Relaxed structures from a DFT study of Mn on B's site at the B core of the 30° Shockley partial in BP (F-43m)

They can include metastable forms and reference structures, such as a clean host or a free molecule. Learned potentials proposed many of the starting structures, and made any amorphous part.

The host after the guest has left (288 B and 288 P atoms), relaxed in r2SCAN:
576
Lattice="17.1489 -15.7539 0.7958 16.2748 15.7539 -0.6512 0 0 12.8304" pbc="T T T"
P 9.997 7.539 -0.256
B 11.862 8.209 -0.18
B 22.996 8.182 -0.187
P 11.867 10.201 -0.181
P 13.769 4.91 -0.105
P 19.341 4.906 -0.071
B 15.624 5.562 -0.08
B 21.179 5.566 -0.108
P 15.602 7.528 -0.101
P 21.157 7.52 -0.126
B 17.457 8.176 -0.091
P 17.458 10.14 -0.078
B 13.745 10.83 -0.107
B 19.31 10.788 -0.089
P 13.772 12.803 -0.062
P 17.553 2.288 -0.002
B 13.819 2.945 -0.045
B 19.389 2.945 -0.02
P 19.331 12.751 -0.044
B 15.655 13.44 -0.018
P 10.332 -0.367 0.149
P 15.801 -0.331 0.093
B 12.127 0.314 0.079
B 17.636 0.324 0.078
B 10.364 -2.343 0.246
B 21.471 -2.286 0.232
P 23.414 -5.556 0.367
B 8.575 -5.026 0.384
P 8.576 -3.115 0.377
P 25.288 -2.875 0.425
P 6.717 -5.634 0.472
B 25.283 -4.874 0.454
B 4.897 -2.352 0.57
B 27.184 -2.211 0.699
P 4.947 -0.356 0.699
B 3.164 0.33 0.774
P 32.897 -0.326 0.881
B 31.05 0.353 0.902
P 3.356 2.307 0.953
B 5.257 2.948 1.03
P 5.299 4.918 1.101
P 27.309 -0.246 1.172
B 27.582 3.079 1.276
P 27.61 5.002 1.291
B 7.183 5.547 1.255
B 9.065 8.206 1.319
P 9.142 2.239 1.431
P 10.96 4.9 1.42
B 23.931 5.624 1.409
P 12.805 7.541 1.445
P 23.92 7.557 1.402
P 25.762 2.415 1.474
B 11.001 2.928 1.49
B 22.145 2.969 1.544
P 16.561 4.906 1.536
P 22.107 4.928 1.493
B 12.821 5.566 1.474
B 18.408 5.559 1.531
P 18.384 7.519 1.512
B 14.67 8.188 1.492
B 20.231 8.17 1.489
P 20.226 10.126 1.498
P 14.675 10.159 1.502
B 16.539 10.804 1.53
P 7.667 -0.542 1.598
P 14.767 2.288 1.586
P 20.322 2.296 1.592
B 16.611 2.943 1.588
P 16.572 12.771 1.577
B 18.433 13.423 1.581
B 16.812 -12.772 1.743
P 13.029 -0.341 1.717
P 18.577 -0.329 1.694
P 24.06 -0.277 1.746
B 9.38 0.29 1.718
B 14.862 0.325 1.688
B 20.405 0.331 1.678
P 14.951 -13.426 1.752
P 16.861 -10.806 1.807
B 18.722 -10.155 1.824
B 15.034 -7.523 1.849
P 15.02 -5.565 1.839
B 16.864 -4.911 1.829
P 16.824 -2.949 1.785
B 13.113 -2.303 1.794
B 18.667 -2.293 1.786
B 13.183 -10.124 1.865
P 13.189 -8.174 1.881
P 18.741 -8.188 1.851
B 20.603 -7.539 1.892
P 20.597 -5.567 1.878
B 11.318 -4.933 1.893
B 22.457 -4.907 1.937
P 11.287 -2.976 1.853
P 22.426 -2.934 1.88
B 24.276 -2.238 1.941
P 24.348 -8.216 2.029
B 9.495 -7.554 1.982
P 9.487 -5.615 1.983
B 7.643 -2.437 1.967
P 26.227 -5.557 2.09
B 5.795 -4.986 2.099
P 5.803 -3.041 2.127
B 25.738 0.545 2.062
B 28.106 -4.913 2.222
P 28.145 -2.939 2.271
B 6.017 0.292 2.275
B 30.042 -2.304 2.364
P 2.245 -0.343 2.35
B 0.424 0.334 2.382
P 30.225 -0.324 2.526
B 28.459 0.353 2.631
P 6.207 2.256 2.626
P 28.51 2.349 2.79
B 8.127 2.864 2.941
P 8.128 4.865 2.903
B 26.692 5.642 2.909
B 24.836 3.124 3.032
P 24.839 5.024 3.007
B 10.002 5.543 2.989
P 10.001 7.532 2.953
B 11.873 8.186 3.036
B 22.998 8.183 3.031
P 11.888 10.161 3.04
P 11.962 2.276 3.144
P 13.767 4.909 3.103
P 19.341 4.908 3.14
B 15.623 5.562 3.128
B 21.179 5.569 3.105
P 15.603 7.528 3.105
P 21.156 7.524 3.086
B 17.458 8.178 3.117
P 17.461 10.143 3.128
B 13.76 10.808 3.111
B 19.316 10.791 3.118
P 17.554 2.289 3.208
P 23.057 2.334 3.156
B 13.815 2.942 3.165
B 19.389 2.947 3.192
P 13.807 12.775 3.163
P 19.345 12.757 3.161
B 15.677 13.431 3.201
P 17.719 -13.437 3.33
P 15.811 -0.33 3.302
P 21.3 -0.32 3.319
B 12.07 0.315 3.309
B 17.642 0.326 3.289
B 23.083 0.352 3.283
B 19.593 -12.779 3.359
B 14.07 -12.75 3.387
P 14.1 -10.791 3.444
P 19.645 -10.813 3.427
B 15.948 -10.143 3.423
P 15.959 -8.181 3.447
P 17.799 -5.567 3.441
B 14.089 -4.914 3.443
P 14.05 -2.954 3.401
P 19.61 -2.951 3.415
B 15.885 -2.294 3.377
B 21.455 -2.284 3.44
P 10.232 -0.373 3.379
B 21.519 -10.17 3.488
P 21.54 -8.194 3.51
B 12.264 -7.526 3.497
B 17.811 -7.53 3.451
P 12.251 -5.575 3.486
B 19.651 -4.915 3.463
B 10.349 -2.328 3.459
P 10.422 -8.183 3.566
B 23.412 -7.544 3.599
P 23.416 -5.556 3.569
B 8.549 -4.958 3.6
B 25.29 -4.877 3.649
P 8.535 -2.998 3.594
P 25.302 -2.878 3.607
P 6.713 -5.623 3.688
B 4.928 -2.355 3.776
B 27.235 -2.266 3.874
P 5.064 -0.376 3.881
B 25.797 0.536 3.921
B 3.23 0.32 3.954
P 27.491 -0.294 4.143
P 32.95 -0.336 4.125
B 31.148 0.339 4.156
P 3.368 2.3 4.152
B 5.264 2.938 4.226
P 5.304 4.913 4.303
B 27.617 3.044 4.419
P 25.8 2.391 4.52
P 27.624 4.981 4.471
B 7.185 5.543 4.46
B 9.064 8.203 4.524
P 9.115 2.228 4.648
P 10.954 4.892 4.631
B 23.936 5.605 4.642
P 23.924 7.547 4.627
B 10.989 2.918 4.701
P 16.562 4.907 4.746
P 22.107 4.924 4.71
B 12.82 5.555 4.686
B 18.408 5.559 4.742
P 12.809 7.526 4.659
P 18.383 7.519 4.722
B 14.673 8.179 4.705
B 20.228 8.169 4.7
P 14.683 10.147 4.717
P 20.222 10.124 4.711
B 16.545 10.799 4.742
P 24.186 -0.274 4.81
P 14.77 2.289 4.794
P 20.32 2.294 4.81
B 16.614 2.944 4.799
B 22.144 2.965 4.763
P 16.585 12.765 4.792
B 18.444 13.421 4.791
P 13.046 -0.339 4.91
P 18.57 -0.33 4.921
B 14.873 0.326 4.889
B 20.393 0.329 4.908
P 14.969 -13.429 4.958
B 16.821 -12.767 4.953
P 16.865 -10.803 5.015
B 18.725 -10.152 5.032
P 15.019 -5.566 5.047
B 16.863 -4.912 5.037
P 16.821 -2.95 4.995
B 13.116 -2.302 4.998
B 18.662 -2.295 4.997
B 9.272 0.279 4.988
B 13.189 -10.128 5.065
P 13.191 -8.177 5.087
P 18.742 -8.185 5.058
B 15.035 -7.524 5.056
B 20.605 -7.536 5.099
P 20.6 -5.564 5.083
B 11.319 -4.934 5.096
B 22.464 -4.903 5.138
P 11.291 -2.977 5.054
P 22.44 -2.927 5.076
B 24.305 -2.235 5.119
P 24.349 -8.219 5.234
B 9.494 -7.555 5.181
P 9.488 -5.617 5.173
P 26.227 -5.561 5.292
B 5.788 -4.99 5.317
B 7.616 -2.43 5.266
B 28.111 -4.935 5.426
P 5.789 -3.047 5.356
P 28.156 -2.967 5.465
B 5.901 0.31 5.55
B 30.046 -2.314 5.568
P 2.285 -0.345 5.552
B 0.469 0.331 5.593
P 7.605 -0.538 5.666
P 30.203 -0.327 5.729
B 28.402 0.37 5.722
P 6.181 2.268 5.849
P 28.494 2.341 5.971
P 8.122 4.868 6.113
B 26.707 5.612 6.104
B 8.115 2.872 6.153
B 24.923 2.937 6.227
P 24.885 4.918 6.21
B 9.999 5.543 6.198
P 9.999 7.53 6.161
B 11.872 8.18 6.244
B 22.997 8.178 6.242
P 11.886 10.151 6.248
P 11.97 2.277 6.348
P 13.769 4.909 6.314
B 15.624 5.562 6.339
B 21.181 5.563 6.318
P 15.603 7.527 6.318
P 21.157 7.519 6.296
B 17.457 8.176 6.328
P 17.459 10.14 6.342
B 13.758 10.804 6.319
B 19.31 10.788 6.33
B 23.237 0.348 6.448
P 17.556 2.288 6.421
P 23.098 2.303 6.355
B 13.819 2.944 6.373
B 19.393 2.944 6.406
P 19.342 4.905 6.352
P 13.802 12.772 6.374
P 19.331 12.751 6.377
B 15.677 13.429 6.41
P 17.731 -13.438 6.536
P 15.804 -0.331 6.519
P 21.392 -0.326 6.502
B 12.126 0.315 6.497
B 17.642 0.324 6.51
B 14.065 -12.761 6.587
B 19.601 -12.78 6.563
P 14.098 -10.798 6.647
P 19.649 -10.814 6.632
B 15.948 -10.145 6.629
P 17.801 -5.566 6.648
P 14.047 -2.954 6.61
P 19.618 -2.948 6.618
B 15.884 -2.294 6.588
B 21.468 -2.29 6.639
P 10.331 -0.367 6.565
B 21.522 -10.174 6.694
P 15.959 -8.182 6.654
P 21.541 -8.197 6.716
B 12.263 -7.532 6.703
B 17.812 -7.531 6.658
P 12.247 -5.578 6.694
B 14.086 -4.915 6.652
B 19.655 -4.914 6.668
B 10.363 -2.342 6.663
P 10.421 -8.194 6.767
B 23.412 -7.547 6.805
P 23.414 -5.559 6.773
B 8.574 -5.024 6.803
P 8.574 -3.113 6.794
P 25.297 -2.878 6.803
P 6.717 -5.635 6.896
B 25.287 -4.879 6.851
B 4.896 -2.35 6.99
B 27.236 -2.289 7.041
P 4.945 -0.355 7.12
P 27.498 -0.315 7.238
B 3.161 0.329 7.2
P 32.953 -0.337 7.326
B 31.138 0.334 7.359
P 3.353 2.307 7.371
B 5.255 2.947 7.447
P 5.297 4.917 7.517
B 27.623 3.022 7.642
P 27.626 4.966 7.677
B 7.18 5.544 7.67
B 9.06 8.2 7.73
P 9.14 2.239 7.847
P 10.958 4.899 7.838
B 23.957 5.574 7.832
P 23.933 7.528 7.821
P 25.831 2.318 7.86
B 11 2.928 7.907
P 22.123 4.909 7.912
B 12.821 5.563 7.897
P 12.806 7.535 7.872
P 18.384 7.519 7.93
B 14.67 8.185 7.915
B 20.231 8.169 7.907
P 20.226 10.125 7.917
P 14.676 10.154 7.931
P 7.666 -0.541 8.015
P 14.767 2.288 8.005
P 20.346 2.288 8.014
B 16.612 2.943 8.008
B 22.176 2.947 7.967
P 16.562 4.906 7.955
B 18.409 5.558 7.95
B 16.539 10.802 7.954
P 16.573 12.768 8.008
B 18.433 13.423 8.006
P 13.028 -0.341 8.134
P 18.613 -0.331 8.123
P 24.144 -0.32 8.106
B 9.379 0.291 8.134
B 14.861 0.324 8.108
B 20.467 0.327 8.111
B 25.921 0.359 8.119
P 14.967 -13.433 8.163
B 16.82 -12.771 8.157
P 16.864 -10.806 8.221
B 18.724 -10.156 8.239
B 16.867 -4.91 8.244
P 16.83 -2.947 8.202
B 13.112 -2.304 8.21
B 18.678 -2.294 8.205
B 13.19 -10.136 8.271
P 13.191 -8.181 8.292
P 18.741 -8.189 8.265
B 15.035 -7.526 8.263
B 20.602 -7.542 8.305
P 15.021 -5.566 8.254
P 20.596 -5.572 8.29
B 11.318 -4.936 8.308
B 22.455 -4.918 8.344
P 11.287 -2.977 8.269
P 22.424 -2.948 8.279
B 24.273 -2.278 8.33
P 24.344 -8.22 8.443
B 9.498 -7.562 8.396
P 9.488 -5.62 8.398
B 7.642 -2.436 8.384
P 26.217 -5.566 8.499
B 5.794 -4.985 8.518
P 5.803 -3.04 8.545
B 28.101 -4.939 8.625
P 28.129 -2.978 8.646
B 6.017 0.294 8.693
B 30.028 -2.316 8.774
P 2.245 -0.344 8.787
B 0.422 0.331 8.829
P 30.208 -0.338 8.943
B 28.45 0.368 8.876
P 6.206 2.256 9.043
P 28.522 2.342 9.188
P 8.127 4.867 9.319
B 26.711 5.617 9.309
B 8.126 2.865 9.357
P 24.882 4.946 9.426
B 10 5.547 9.406
P 9.996 7.537 9.371
B 23.004 8.174 9.44
B 24.917 3 9.465
P 13.766 4.908 9.522
B 15.622 5.562 9.545
B 21.188 5.561 9.518
P 15.602 7.528 9.525
P 21.161 7.518 9.499
B 11.864 8.199 9.458
B 17.457 8.177 9.534
P 17.461 10.142 9.548
P 11.869 10.183 9.462
B 13.745 10.82 9.532
B 19.315 10.792 9.535
P 11.96 2.276 9.559
P 17.562 2.287 9.623
P 23.115 2.304 9.58
B 13.813 2.942 9.582
B 19.401 2.941 9.606
P 19.347 4.903 9.554
P 13.774 12.791 9.589
P 19.346 12.756 9.58
B 15.653 13.435 9.623
P 15.818 -0.331 9.716
B 12.068 0.314 9.724
B 17.655 0.324 9.704
B 23.287 0.346 9.742
P 17.712 -13.439 9.753
B 14.076 -12.752 9.796
B 19.588 -12.78 9.778
P 19.641 -10.815 9.844
B 15.95 -10.143 9.836
P 14.052 -2.956 9.815
P 19.628 -2.945 9.831
B 15.888 -2.294 9.793
P 10.231 -0.373 9.794
P 21.425 -0.323 9.756
P 26.898 -0.29 9.779
P 14.102 -10.792 9.856
B 21.515 -10.174 9.905
P 15.961 -8.18 9.862
P 21.535 -8.2 9.926
B 12.267 -7.533 9.909
B 17.814 -7.529 9.866
P 12.252 -5.579 9.899
P 17.804 -5.564 9.857
B 14.09 -4.915 9.857
B 19.66 -4.912 9.878
B 10.349 -2.329 9.874
B 21.487 -2.287 9.859
P 10.427 -8.2 9.971
B 23.402 -7.555 10.014
P 23.4 -5.574 9.983
B 8.55 -4.961 10.013
P 8.536 -3 10.008
P 25.24 -2.931 10.001
P 6.716 -5.628 10.099
B 25.259 -4.907 10.06
B 27.09 -2.248 10.116
B 4.929 -2.353 10.193
P 5.065 -0.374 10.3
B 3.232 0.32 10.377
P 32.892 -0.333 10.563
B 31.053 0.343 10.599
P 3.366 2.3 10.57
B 5.263 2.939 10.643
P 5.302 4.914 10.72
B 27.644 3.079 10.855
P 27.64 4.999 10.884
B 7.184 5.545 10.876
B 9.06 8.212 10.941
P 10.953 4.895 11.046
B 23.949 5.59 11.041
P 23.93 7.537 11.027
P 9.116 2.229 11.063
P 25.862 2.393 11.057
B 10.988 2.92 11.116
P 22.117 4.915 11.118
B 12.817 5.562 11.102
P 12.803 7.536 11.075
P 18.384 7.518 11.134
B 14.668 8.186 11.12
B 20.23 8.168 11.111
P 20.224 10.122 11.123
P 14.674 10.156 11.132
P 14.77 2.288 11.207
P 20.336 2.289 11.22
B 16.614 2.943 11.21
B 22.164 2.954 11.173
P 16.563 4.906 11.158
B 18.409 5.558 11.153
B 16.539 10.803 11.156
P 16.573 12.769 11.205
B 18.437 13.423 11.204
P 13.045 -0.34 11.322
P 18.593 -0.331 11.325
B 14.871 0.324 11.299
B 20.431 0.326 11.314
P 14.938 -13.429 11.385
B 16.803 -12.77 11.374
P 16.857 -10.805 11.433
B 18.72 -10.154 11.449
P 16.828 -2.948 11.409
B 13.116 -2.303 11.411
B 18.672 -2.294 11.411
P 24.338 -0.269 11.428
B 9.273 0.279 11.403
B 26.287 0.518 11.355
B 13.198 -10.117 11.481
P 13.196 -8.17 11.501
P 18.741 -8.185 11.475
B 15.038 -7.52 11.471
B 20.605 -7.536 11.515
P 15.023 -5.563 11.462
P 20.603 -5.562 11.502
B 11.32 -4.936 11.509
B 16.867 -4.909 11.452
P 11.291 -2.978 11.468
P 22.453 -2.923 11.504
B 9.499 -7.563 11.589
P 9.49 -5.622 11.584
B 22.468 -4.902 11.559
B 24.332 -2.244 11.572
P 24.345 -8.217 11.651
P 26.208 -5.547 11.709
B 5.79 -4.99 11.726
B 7.618 -2.431 11.679
B 28.064 -4.852 11.822
P 5.791 -3.048 11.768
P 28.063 -2.825 11.85
B 29.967 -2.261 11.969
P 2.272 -0.344 11.965
B 0.448 0.333 12.005
B 5.906 0.31 11.964
P 7.608 -0.538 12.08
P 29.93 -0.269 12.119
P 6.183 2.269 12.264
B 27.891 0.53 12.357
P 28.433 2.404 12.47
P 8.123 4.871 12.528
B 26.705 5.624 12.525
B 8.117 2.874 12.568
P 24.869 4.96 12.635
B 10 5.548 12.613
B 24.9 3.011 12.67
P 11.97 2.277 12.762
P 23.093 2.313 12.78
P 21.378 -0.322 12.931
B 23.216 0.347 12.913
P 17.721 -13.438 12.952
B 14.036 -12.757 13.025
B 19.596 -12.78 12.978
P 19.646 -10.814 13.048
B 15.941 -10.144 13.048
P 14.047 -2.953 13.023
P 19.62 -2.947 13.036
B 15.883 -2.294 13
P 14.088 -10.792 13.07
B 21.52 -10.173 13.11
P 15.957 -8.181 13.071
P 21.54 -8.196 13.133
B 12.264 -7.528 13.118
B 17.811 -7.53 13.075
P 12.248 -5.575 13.109
P 17.801 -5.565 13.064
B 14.087 -4.913 13.066
B 19.655 -4.913 13.086
P 10.421 -8.187 13.183
B 23.411 -7.545 13.224
